Computed values

Formula & Case & Theory & Aluminum–bromine distance for the bond that the reaction forms [Å] & Al–Br Mayer BO (bond made in the reaction) \\
\hline
gas-phase SiBr$_4$ + AlH(CH$_3$)$_2$ ligand-exchange product complex before dissociation into SiHBr$_3$ and Al(CH$_3$)$_2$Br & singlet & ωB97X-D3(BJ) & 2.30 & 1.01 \\